MS1 run on WVO4 (space group Pbcn) (remark: not the ground state) finished: total magnetic moment per atom = 0.50 μB/atom